Relaxed structures from a DFT study of an O vacancy in amorphous InGaZnO4 of low density (4.75 g/cm³)

They can include metastable forms and reference structures, such as a clean host or a free molecule. Learned potentials proposed many of the starting structures, and made any amorphous part.

A periodic cell (Ga24In24O95Zn24, charge +2), relaxed in r2SCAN:
167
Lattice="13.9776 0 0 0 13.9776 0 0 0 13.9776" pbc="T T T"
Zn 8.591 12.516 0.01
O 1.856 1.523 0.185
O 10.535 12.462 0.236
O 13.125 0.291 0.345
O 12.777 3.044 0.303
In 0.522 4.369 0.264
O 10.347 5.983 0.256
O 13.386 10.278 0.255
Zn 3.496 0.34 0.469
O 2.273 5.723 0.573
Ga 8.664 5.651 0.81
Ga 10.919 7.665 0.778
O 10.156 9.344 0.811
In 11.602 10.868 1.126
O 7.719 11.374 1.23
O 7.767 7.153 1.323
In 5.548 7.398 1.387
In 0.857 12.148 1.533
Ga 12.738 1.663 1.56
O 3.544 8.267 1.728
In 8.304 9.228 1.651
Zn 10.062 3.165 1.839
Ga 2.156 7.057 1.805
O 4.739 0.741 1.905
O 0.381 7.703 1.949
O 6.236 9.256 1.901
O 4.398 11.509 1.94
O 5.785 3.649 1.97
O 1.623 10.332 2.093
O 2.259 13.548 2.111
Zn 1.726 1.429 2.227
Ga 6.154 11.087 2.156
O 0.237 4.627 2.339
O 12.9 12.324 2.258
O 8.83 4.552 2.445
Ga 3.376 10.002 2.445
O 11.422 7.218 2.514
O 2.877 2.948 2.582
O 11.364 2.168 2.717
Ga 4.675 2.376 2.708
O 13.952 1.629 2.904
Zn 0.17 9.407 2.997
Zn 3.971 13.228 2.954
O 12.094 9.921 3.081
Zn 6.772 4.697 3.186
In 13.09 6.168 3.183
O 5.499 6.305 3.192
Ga 1.851 4.245 3.388
O 2.325 6.141 3.413
O 9.105 9.465 3.586
Ga 12.684 11.542 3.892
O 6.458 11.138 4.009
In 12.928 2.904 4.242
Ga 3.979 6.055 4.24
In 10.992 8.48 4.197
O 3.683 9.928 4.247
O 5.366 2.245 4.429
O 11.795 4.712 4.399
In 9.576 4.952 4.422
O 0.168 10.706 4.576
Ga 7.863 10.198 4.717
O 0.79 3.734 4.798
O 4.39 13.234 4.795
O 3.418 4.435 4.929
O 7.405 5.386 4.892
O 11.485 12.426 4.912
Zn 6.423 7.132 4.951
O 12.97 7.28 4.995
O 10.151 6.772 5.272
In 4.777 11.295 5.348
Zn 5.57 0.595 5.353
Zn 11.608 0.142 5.538
O 4.589 7.057 5.613
Zn 3.554 8.605 5.631
Zn 4.861 3.487 5.721
O 7.316 8.687 5.678
O 9.08 3.423 5.768
O 8.493 11.571 5.814
O 12.454 1.729 5.902
Zn 10.387 11.334 6.018
Zn 11.917 5.811 6.091
O 10.546 9.393 6.114
Zn 1.871 4.464 6.169
O 7.285 0.592 6.315
Zn 0.522 10.418 6.355
O 1.823 8.731 6.495
Zn 9.062 1.731 6.575
In 8.984 7.934 6.625
In 0.184 7.525 6.776
Ga 7.521 12.742 6.779
In 7.539 4.396 6.873
O 0.327 5.52 7.009
O 4.189 9.936 7.033
O 5.847 12.097 7.033
O 10.409 0.472 7.192
O 5.573 4.044 7.342
O 13.25 9.213 7.533
O 8.384 6.118 7.594
O 1.458 11.138 7.847
O 4.792 1.448 7.945
O 10.715 11.646 7.908
In 12.251 1.601 7.99
O 2.462 4.197 7.969
O 11.522 5.619 7.959
Ga 2.65 9.649 8.075
O 8.16 2.676 8.322
In 11.296 9.62 8.26
Zn 4.06 3.299 8.419
Zn 4.933 11.25 8.371
In 6.792 1.071 8.488
O 9.926 8.076 8.544
Ga 9.894 13.158 8.518
O 8.058 13.258 8.489
Ga 0.769 4.536 8.557
O 13.893 2.857 8.739
Ga 9.891 6.212 8.655
O 13.327 0.084 8.943
O 11.049 2.72 9.207
O 2.546 13.775 9.19
O 1.675 8.678 9.32
Zn 0.118 9.86 9.371
Ga 2.095 12.032 9.373
Ga 4.062 0.779 9.55
O 3.553 10.891 9.52
In 1.009 1.255 9.634
Ga 9.332 3.213 9.687
In 12.031 4.474 9.797
O 13.909 5.417 9.923
O 12.324 10.399 9.888
O 9.782 4.989 10
O 3.088 2.286 10.059
In 12.482 12.491 10.091
O 5.756 0.454 10.236
O 10.552 13.47 10.161
O 0.675 11.635 10.436
Zn 2.093 8.153 11.074
O 8.791 2.357 11.213
Zn 9.52 0.47 11.5
O 1.04 1.049 11.64
Zn 0.894 5.509 11.572
O 2.627 6.467 11.656
O 11.776 4.235 11.874
O 12.702 12.479 12.157
In 6.177 0.577 12.302
In 2.764 2.358 12.251
O 1.054 9.133 12.332
O 11.17 1.046 12.441
O 1.326 3.853 12.439
In 0.316 11.092 12.45
O 8.044 13.64 12.563
O 4.154 0.655 12.676
O 4.074 3.922 12.779
Ga 8.388 3.071 12.89
Zn 11.832 5.897 12.854
Ga 11.493 2.791 12.962
Ga 3.42 5.646 13.083
O 6.756 2.315 13.219
O 13.803 6.083 13.197
O 11.9 7.853 13.233
Ga 0.722 0.343 13.259
Ga 11.744 13.512 13.301
O 7.758 4.725 13.496
O 1.33 12.585 13.523
O 5.064 6.144 13.837
In 13.864 8.183 13.757
O 9.889 2.937 13.935
In 5.776 4.08 13.909

A periodic cell (Ga24In24O95Zn24, charge +2), relaxed in HSE06:
167
Lattice="13.9776 0 0 0 13.9776 0 0 0 13.9776" pbc="T T T"
Zn 8.611 12.535 0.029
O 1.899 1.496 0.195
O 13.355 10.247 0.236
O 12.772 3.072 0.297
In 0.504 4.417 0.262
O 10.336 5.997 0.264
O 10.56 12.469 0.252
O 13.142 0.326 0.362
Zn 3.543 0.365 0.475
O 2.26 5.761 0.546
Ga 8.658 5.659 0.813
Ga 10.916 7.672 0.773
O 10.152 9.347 0.811
In 11.607 10.864 1.12
O 7.761 7.151 1.333
O 7.735 11.412 1.261
In 5.539 7.402 1.362
Ga 12.742 1.706 1.564
In 8.29 9.236 1.608
In 0.882 12.183 1.583
O 3.542 8.275 1.747
O 6.226 9.287 1.677
Zn 10.044 3.145 1.835
Ga 2.147 7.074 1.794
O 4.74 0.756 1.931
O 5.782 3.657 1.944
O 0.377 7.714 1.928
O 4.389 11.512 1.94
O 1.616 10.352 2.087
Ga 6.143 11.079 2.112
Zn 1.734 1.447 2.242
O 2.246 13.568 2.192
O 0.237 4.675 2.326
O 12.918 12.301 2.256
Ga 3.362 10.012 2.448
O 8.831 4.553 2.451
O 11.439 7.231 2.506
O 2.878 2.973 2.596
O 11.361 2.17 2.719
Ga 4.674 2.401 2.707
O 13.955 1.694 2.901
Zn 0.153 9.421 2.967
Zn 3.975 13.228 2.968
O 12.067 9.93 3.08
Zn 6.771 4.715 3.162
In 13.075 6.167 3.199
O 5.502 6.32 3.171
Ga 1.836 4.265 3.382
O 2.332 6.146 3.389
O 9.065 9.426 3.551
Ga 12.678 11.537 3.892
O 6.413 11.023 3.968
Ga 3.98 6.069 4.209
In 10.952 8.481 4.163
In 12.925 2.904 4.273
O 3.643 9.954 4.254
O 5.37 2.274 4.423
O 11.772 4.696 4.399
In 9.555 4.936 4.427
O 0.15 10.695 4.58
Ga 7.852 10.175 4.698
O 0.774 3.777 4.792
O 4.452 13.213 4.798
O 3.42 4.465 4.926
O 7.388 5.371 4.898
O 11.494 12.422 4.918
Zn 6.416 7.119 4.977
O 12.967 7.245 5.012
O 10.127 6.766 5.245
Zn 5.611 0.612 5.3
In 4.787 11.274 5.346
Zn 11.6 0.134 5.562
O 4.569 7.08 5.578
Zn 3.514 8.616 5.627
Zn 4.851 3.514 5.72
O 7.332 8.676 5.685
O 8.47 11.6 5.727
O 9.069 3.426 5.784
O 12.475 1.714 5.917
Zn 10.352 11.324 5.98
Zn 11.871 5.824 6.079
O 10.53 9.381 6.076
Zn 1.881 4.487 6.169
O 7.285 0.573 6.321
Zn 0.514 10.398 6.361
O 1.793 8.716 6.514
Zn 9.059 1.728 6.599
In 8.993 7.931 6.616
In 0.164 7.508 6.791
Ga 7.521 12.723 6.772
In 7.542 4.401 6.881
O 0.362 5.525 7.047
O 4.158 9.92 7.036
O 5.882 12.008 7.03
O 10.425 0.473 7.213
O 5.595 4.031 7.342
O 13.224 9.187 7.537
O 8.387 6.123 7.588
O 1.433 11.12 7.882
O 10.619 11.606 7.875
O 4.803 1.45 7.99
In 12.288 1.593 8.003
O 2.48 4.173 7.967
O 11.516 5.661 7.966
Ga 2.632 9.634 8.091
In 11.282 9.636 8.249
O 8.162 2.655 8.334
Zn 4.078 3.296 8.448
Zn 4.965 11.169 8.379
In 6.794 1.056 8.491
O 9.916 8.096 8.532
Ga 9.897 13.143 8.521
O 8.062 13.256 8.473
Ga 0.787 4.487 8.557
O 13.959 2.789 8.707
Ga 9.881 6.234 8.658
O 13.327 0.073 8.98
O 11.073 2.754 9.164
O 2.566 13.749 9.234
O 1.665 8.678 9.341
Zn 0.112 9.878 9.361
Ga 2.108 12.006 9.403
O 3.56 10.865 9.523
Ga 4.075 0.77 9.583
In 1.028 1.219 9.659
Ga 9.35 3.207 9.675
In 12.008 4.505 9.794
O 12.315 10.443 9.849
O 13.91 5.339 9.925
O 9.775 4.992 9.982
O 3.097 2.264 10.093
In 12.495 12.503 10.143
O 5.777 0.436 10.244
O 10.556 13.447 10.162
O 0.694 11.623 10.479
Zn 2.115 8.171 11.097
O 8.832 2.365 11.211
Zn 9.536 0.464 11.511
Zn 0.906 5.489 11.566
O 2.634 6.46 11.639
O 1.043 1.055 11.663
O 11.746 4.236 11.862
O 12.729 12.485 12.192
In 6.196 0.581 12.296
In 2.769 2.359 12.267
O 1.076 9.136 12.37
O 11.182 1.042 12.461
O 1.346 3.855 12.481
In 0.341 11.09 12.492
O 8.048 13.647 12.573
O 4.186 0.661 12.674
O 4.079 3.922 12.779
Zn 11.807 5.9 12.844
Ga 8.395 3.085 12.874
Ga 11.49 2.796 12.96
Ga 3.418 5.643 13.071
O 6.761 2.334 13.176
O 13.785 6.09 13.166
O 11.888 7.849 13.226
Ga 0.742 0.341 13.28
Ga 11.771 13.523 13.332
O 7.761 4.729 13.498
O 1.327 12.583 13.568
In 13.846 8.177 13.741
O 5.06 6.142 13.827
O 9.883 2.934 13.93
In 5.783 4.086 13.889

A periodic cell (Ga24In24O95Zn24, charge +2), relaxed in r2SCAN:
167
Lattice="13.9776 0 0 0 13.9776 0 0 0 13.9776" pbc="T T T"
In 5.842 4.079 0.005
O 1.901 1.564 0.141
In 0.554 4.397 0.136
Zn 8.592 12.653 0.059
O 12.822 3.019 0.197
O 13.233 10.236 0.203
O 13.162 0.294 0.334
O 10.526 12.665 0.346
O 2.289 5.762 0.431
Zn 3.593 0.449 0.467
O 10.707 5.298 0.587
O 10.237 9.629 0.709
Ga 10.63 7.786 0.764
Ga 8.902 5.566 0.945
O 8.785 7.389 0.914
In 11.626 11.046 1.218
In 5.294 7.511 1.285
O 7.66 11.513 1.259
Zn 10.804 3.594 1.425
Ga 12.839 1.678 1.543
O 6.338 9.224 1.463
Ga 2.051 7.096 1.647
O 3.395 8.378 1.584
In 8.402 9.44 1.553
In 0.883 12.287 1.613
O 0.299 7.717 1.812
O 4.792 0.801 1.923
O 4.331 11.481 1.926
O 5.76 3.716 2.046
O 1.459 10.387 2.094
Ga 6.076 10.999 2.052
O 2.352 13.616 2.1
Zn 1.812 1.491 2.204
O 0.249 4.678 2.207
O 11.37 7.287 2.381
Ga 3.203 10.065 2.43
O 12.961 12.374 2.397
O 2.913 3.026 2.495
O 11.518 2.381 2.662
O 8.696 4.8 2.652
Ga 4.694 2.412 2.8
O 0.06 1.595 2.895
In 13.03 6.211 3.044
Zn 0.059 9.347 2.999
Zn 4.063 13.286 2.971
O 5.576 6.486 3.073
O 12.052 9.969 3.096
Zn 6.806 4.798 3.232
O 2.363 6.198 3.232
Ga 1.871 4.323 3.269
O 9.055 9.473 3.545
O 6.288 10.844 3.907
Ga 12.737 11.483 4
Ga 4.019 6.153 4.061
In 13.034 2.903 4.239
In 10.983 8.426 4.153
O 3.467 9.891 4.22
In 9.843 4.847 4.409
O 11.959 4.741 4.453
O 5.175 2.217 4.555
O 0.86 3.827 4.718
Ga 7.783 10.131 4.68
O 0.143 10.525 4.694
O 3.497 4.558 4.81
O 12.889 7.388 4.772
O 4.358 13.172 4.823
O 11.494 12.393 4.942
O 9.958 6.777 5.104
O 6.671 5.165 5.16
Zn 6.302 7.118 5.171
In 4.675 11.206 5.29
Zn 11.638 0.12 5.516
O 4.417 7.153 5.509
Zn 5.084 3.811 5.603
Zn 3.226 8.583 5.596
Zn 5.17 0.689 5.703
O 9.043 3.427 5.688
O 7.28 8.66 5.728
O 8.382 11.604 5.662
O 12.511 1.7 5.885
Zn 10.265 11.306 5.922
Zn 1.989 4.647 6.029
Zn 12.425 5.978 6.087
O 10.53 9.377 6.085
O 7.223 0.605 6.276
Zn 8.988 1.684 6.43
Zn 0.219 9.757 6.37
In 8.996 7.9 6.573
Ga 7.414 12.743 6.694
O 1.69 8.402 6.763
In 7.569 4.334 6.936
O 0.345 5.498 6.963
O 3.994 9.903 6.962
O 5.811 11.933 6.979
O 10.376 0.473 7.119
O 5.656 3.709 7.449
O 8.448 6.063 7.549
O 4.73 1.131 7.728
O 2.51 4.129 7.816
O 13.119 8.857 7.774
O 10.561 11.605 7.819
O 11.665 5.735 7.936
O 1.199 10.921 7.931
In 12.195 1.535 7.965
In 0.418 7.243 8.088
Ga 2.523 9.565 8.089
O 8.231 2.657 8.302
Zn 4.047 3.144 8.305
In 11.191 9.628 8.252
Zn 4.841 11.121 8.296
In 6.781 1.124 8.391
Ga 0.82 4.32 8.398
Ga 9.803 13.138 8.422
O 7.975 13.241 8.415
O 9.859 8.071 8.532
Ga 9.964 6.221 8.592
O 13.871 2.796 8.786
O 13.298 0.048 8.937
O 11.09 2.75 9.152
O 2.511 13.644 9.151
Ga 1.992 11.921 9.334
Ga 4.045 0.648 9.416
O 1.52 8.531 9.426
Zn 13.976 9.972 9.409
O 3.447 10.749 9.465
In 0.999 1.147 9.621
Ga 9.38 3.221 9.671
In 12.098 4.508 9.695
O 0.115 5.545 9.675
O 3.086 2.183 9.912
O 9.871 4.999 9.941
O 12.189 10.482 9.862
O 10.48 13.502 10.05
In 12.382 12.537 10.139
O 5.745 0.572 10.159
O 0.633 11.635 10.507
O 8.834 2.395 11.207
Zn 2.038 8.141 11.244
Zn 9.535 0.498 11.445
Zn 0.952 5.534 11.454
O 2.731 6.448 11.545
O 1.09 1.036 11.625
O 11.93 4.183 11.753
In 6.214 0.655 12.222
O 11.344 0.981 12.184
In 2.821 2.354 12.173
O 12.617 12.423 12.187
O 1.385 3.874 12.304
O 0.905 9.107 12.353
In 0.256 11.097 12.519
O 8.065 13.699 12.53
O 4.195 0.685 12.641
Ga 11.588 2.696 12.77
O 4.153 3.892 12.773
Ga 8.474 3.048 12.948
Zn 11.814 5.712 12.946
Ga 3.485 5.61 12.99
O 13.802 6.109 13.035
O 6.798 2.357 13.198
O 11.615 7.615 13.234
Ga 0.78 0.352 13.258
Ga 11.744 13.56 13.295
O 1.301 12.581 13.561
O 7.883 4.692 13.672
In 13.58 8.174 13.702
O 10.029 2.692 13.821
O 5.119 6.15 13.781

A periodic cell (Ga24In24O95Zn24, charge +2), relaxed in HSE06:
167
Lattice="13.9776 0 0 0 13.9776 0 0 0 13.9776" pbc="T T T"
O 1.935 1.529 0.147
In 0.54 4.427 0.137
Zn 8.604 12.641 0.063
O 12.822 3.031 0.182
O 13.216 10.216 0.172
O 13.175 0.319 0.33
O 10.547 12.649 0.331
O 2.277 5.788 0.413
Zn 3.625 0.45 0.474
O 10.699 5.278 0.595
O 10.223 9.635 0.706
Ga 10.627 7.801 0.753
Ga 8.905 5.571 0.94
O 8.791 7.39 0.904
In 11.633 11.03 1.2
In 5.277 7.513 1.274
O 7.651 11.497 1.254
Zn 10.737 3.558 1.435
O 6.338 9.211 1.445
Ga 12.846 1.707 1.532
In 8.395 9.433 1.545
Ga 2.04 7.102 1.645
O 3.393 8.379 1.61
In 0.897 12.284 1.634
O 0.291 7.72 1.794
O 4.784 0.8 1.95
O 4.333 11.471 1.931
O 5.766 3.698 2.021
Ga 6.072 10.98 2.048
O 1.459 10.389 2.101
Zn 1.819 1.483 2.216
O 0.245 4.705 2.197
O 2.337 13.606 2.151
O 11.37 7.295 2.363
Ga 3.2 10.068 2.448
O 12.969 12.347 2.375
O 2.908 3.029 2.518
O 8.71 4.79 2.647
O 11.517 2.369 2.657
Ga 4.692 2.42 2.806
O 0.061 1.642 2.884
In 13.007 6.205 3.031
O 5.559 6.464 3.036
Zn 0.044 9.351 2.986
Zn 4.059 13.279 2.993
O 12.036 9.968 3.086
Zn 6.805 4.791 3.213
O 2.362 6.193 3.217
Ga 1.857 4.328 3.273
O 9.038 9.455 3.53
O 6.275 10.818 3.903
Ga 4.016 6.149 4.039
Ga 12.721 11.482 3.985
In 10.977 8.415 4.138
In 13.021 2.896 4.248
O 3.452 9.929 4.242
O 11.93 4.719 4.448
In 9.821 4.847 4.422
O 5.175 2.239 4.561
O 0.831 3.851 4.715
Ga 7.777 10.119 4.669
O 0.114 10.527 4.692
O 3.48 4.573 4.811
O 12.861 7.361 4.75
O 4.381 13.168 4.843
O 11.493 12.394 4.935
O 6.673 5.167 5.144
O 9.934 6.778 5.084
Zn 6.298 7.112 5.187
In 4.686 11.21 5.305
Zn 11.62 0.116 5.535
O 4.414 7.164 5.47
Zn 5.069 3.835 5.607
Zn 3.235 8.594 5.6
O 8.38 11.6 5.631
Zn 5.186 0.705 5.703
O 9.022 3.444 5.708
O 7.293 8.654 5.727
O 12.52 1.691 5.891
Zn 10.261 11.291 5.902
Zn 1.977 4.631 6.038
Zn 12.418 5.958 6.081
O 10.537 9.363 6.069
O 7.231 0.584 6.287
Zn 0.253 9.807 6.387
Zn 8.979 1.693 6.45
In 9.006 7.905 6.56
Ga 7.423 12.723 6.686
O 1.695 8.422 6.767
In 7.545 4.351 6.941
O 0.326 5.513 6.987
O 4.011 9.886 6.978
O 5.835 11.897 6.987
O 10.386 0.482 7.138
O 5.626 3.804 7.456
O 8.435 6.077 7.537
O 4.77 1.162 7.748
O 2.494 4.15 7.831
O 13.13 8.876 7.783
O 10.536 11.585 7.801
O 11.636 5.757 7.945
O 1.238 10.934 7.946
In 12.226 1.546 7.97
In 0.427 7.263 8.072
Ga 2.54 9.562 8.102
In 11.194 9.632 8.246
O 8.205 2.647 8.305
Zn 4.901 11.048 8.317
In 6.803 1.077 8.409
Zn 4.054 3.205 8.356
Ga 0.802 4.316 8.408
Ga 9.819 13.126 8.422
O 7.991 13.219 8.404
O 9.85 8.09 8.518
Ga 9.936 6.24 8.592
O 13.922 2.748 8.754
O 13.29 0.052 8.968
O 11.101 2.792 9.103
O 2.534 13.644 9.179
Ga 4.064 0.667 9.417
O 1.53 8.518 9.416
Zn 0.008 9.992 9.401
Ga 2.035 11.914 9.364
O 3.475 10.731 9.478
In 1.011 1.127 9.635
Ga 9.382 3.217 9.65
In 12.056 4.552 9.7
O 0.084 5.515 9.684
O 12.194 10.511 9.835
O 3.114 2.191 9.931
O 9.838 5.004 9.925
O 10.476 13.48 10.056
O 5.759 0.542 10.163
In 12.377 12.545 10.159
O 0.673 11.606 10.524
O 8.858 2.399 11.193
Zn 2.06 8.153 11.241
Zn 9.536 0.491 11.456
Zn 0.951 5.509 11.453
O 2.72 6.442 11.541
O 1.116 1.032 11.634
O 11.892 4.182 11.741
In 6.223 0.652 12.218
O 11.338 0.978 12.204
In 2.832 2.352 12.19
O 12.659 12.441 12.189
O 1.4 3.868 12.34
O 0.92 9.101 12.365
In 0.276 11.088 12.53
O 8.055 13.694 12.539
O 4.22 0.689 12.647
Ga 11.578 2.699 12.771
O 4.153 3.896 12.779
Ga 8.469 3.064 12.92
Ga 3.48 5.61 12.985
Zn 11.795 5.704 12.957
O 13.785 6.104 13.024
O 6.792 2.381 13.144
O 11.616 7.614 13.233
Ga 0.799 0.341 13.264
Ga 11.769 13.561 13.303
O 1.295 12.568 13.585
O 7.879 4.696 13.671
In 13.578 8.165 13.683
O 10.009 2.689 13.805
O 5.11 6.156 13.776
In 5.844 4.085 13.969

A periodic cell (Ga24In24O95Zn24, charge +2), relaxed in r2SCAN:
167
Lattice="13.9776 0 0 0 13.9776 0 0 0 13.9776" pbc="T T T"
In 5.903 4.092 0.049
In 0.572 4.36 0.038
O 13.121 10.203 0.142
Zn 8.572 12.681 0.095
O 2.105 1.401 0.197
O 12.893 2.974 0.195
Zn 3.954 0.616 0.347
O 13.25 0.294 0.399
O 2.312 5.684 0.391
O 10.512 12.733 0.377
Ga 10.52 8.042 0.586
O 10.073 9.83 0.563
O 8.751 7.437 0.817
O 10.888 5.22 0.874
Ga 9.037 5.639 1.025
In 11.593 11.084 1.228
O 7.499 11.577 1.24
In 5.266 7.495 1.311
O 6.246 9.245 1.451
In 8.287 9.53 1.511
Ga 12.917 1.698 1.577
Zn 10.595 3.439 1.625
Ga 1.995 7.033 1.584
O 0.239 7.602 1.591
O 3.348 8.306 1.571
In 0.842 12.101 1.726
O 4.154 11.401 1.968
O 4.572 0.734 2.073
O 5.774 3.637 2.087
O 0.188 4.701 2.061
Ga 5.932 11.012 2.075
Zn 1.897 1.346 2.233
O 11.19 7.539 2.232
O 1.301 10.163 2.236
O 12.89 12.39 2.4
O 2.838 3.026 2.536
In 12.732 6.21 2.5
Ga 3.084 9.938 2.503
O 1.987 13.485 2.624
O 11.529 2.239 2.716
O 8.775 4.774 2.688
O 0.172 1.884 2.89
Ga 4.606 2.421 2.869
Ga 1.719 4.339 3.122
O 5.616 6.422 3.071
O 11.956 10.044 3.115
Zn 3.804 13.144 3.059
Zn 6.854 4.75 3.244
O 2.384 6.127 3.173
Zn 13.942 9.105 3.29
O 8.944 9.578 3.482
O 6.167 10.819 3.92
Ga 4.029 6.06 4.024
Ga 12.678 11.53 4.022
In 10.829 8.567 4.064
In 12.98 2.962 4.227
O 12.019 4.863 4.172
O 13.18 7.465 4.229
O 3.401 9.719 4.274
In 9.941 5.019 4.44
O 5.088 2.117 4.585
O 0.739 4.226 4.716
Ga 7.689 10.16 4.686
O 3.643 4.469 4.837
O 0.036 10.572 4.774
O 4.157 12.973 4.907
O 9.857 6.955 4.98
O 11.46 12.492 4.971
Zn 6.253 7.12 5.139
O 6.726 5.14 5.199
Zn 13.566 5.913 5.267
In 4.575 11.035 5.387
O 4.366 7.104 5.458
Zn 11.684 0.199 5.569
Zn 5.24 3.703 5.611
Zn 3.029 8.412 5.645
Zn 4.977 0.524 5.656
O 7.243 8.641 5.7
O 8.29 11.585 5.707
O 9.247 3.622 5.768
O 12.469 1.847 5.92
Zn 10.188 11.397 5.905
Zn 2.157 4.584 6.005
O 10.473 9.454 6.048
O 6.848 0.408 6.223
Zn 0.178 9.848 6.457
In 8.986 7.978 6.587
Zn 9.713 2.18 6.807
O 1.461 8.287 6.777
Ga 7.266 12.677 6.773
In 7.682 4.434 6.988
O 0.251 5.489 7.034
O 3.849 9.684 7.022
O 5.785 11.63 7.093
O 10.573 0.583 7.274
O 5.868 3.459 7.474
O 8.657 6.118 7.582
O 4.524 1.155 7.678
O 2.589 4.2 7.802
O 12.97 9.012 7.774
O 10.539 11.718 7.793
O 1.199 10.856 8.004
In 6.733 1.34 8.104
In 12.392 1.597 8.085
Ga 2.352 9.343 8.131
Zn 4.005 3.021 8.177
In 13.855 7.183 8.23
O 8.41 2.738 8.296
In 11.086 9.77 8.295
O 7.99 13.389 8.348
Ga 0.87 4.273 8.384
Zn 4.779 10.788 8.372
Ga 9.788 13.231 8.449
O 9.633 8.325 8.605
O 0.18 2.617 8.669
O 11.819 6.419 8.759
Ga 9.945 6.518 8.882
O 13.361 0.019 9.03
O 11.196 3.023 9.023
O 2.656 13.466 9.315
Ga 4.116 0.604 9.415
Ga 2.065 11.755 9.431
O 1.254 8.402 9.457
Zn 13.878 9.984 9.459
O 3.383 10.433 9.568
In 1.131 0.999 9.696
Ga 9.461 3.327 9.734
O 0.179 5.375 9.721
O 3.093 2.103 9.933
In 12.069 4.73 9.935
O 12.107 10.541 9.943
O 5.866 0.748 9.997
O 9.775 5.117 10.054
O 10.498 13.556 10.076
In 12.376 12.573 10.22
O 0.642 11.59 10.557
Zn 2.027 8.13 11.208
O 8.947 2.452 11.251
Zn 1.068 5.51 11.433
Zn 9.589 0.511 11.492
O 2.795 6.459 11.556
O 1.17 0.938 11.716
O 11.772 4.178 11.888
In 6.368 0.761 12.029
In 2.874 2.316 12.144
O 11.378 0.984 12.242
O 1.418 3.801 12.243
O 12.684 12.48 12.255
O 0.966 9.11 12.383
O 4.357 0.707 12.513
O 8.112 13.727 12.527
In 0.269 11.083 12.562
O 4.198 3.857 12.811
Ga 11.586 2.666 12.888
O 13.787 6.069 12.938
Ga 8.534 3.098 12.983
Ga 3.547 5.587 12.986
Zn 11.809 5.668 13.107
O 6.851 2.408 13.171
O 11.576 7.579 13.189
Ga 0.902 0.241 13.357
Ga 11.801 13.589 13.379
In 13.569 8.167 13.612
O 1.349 12.461 13.702
O 7.993 4.714 13.783
O 5.165 6.127 13.803
O 10.021 2.648 13.93
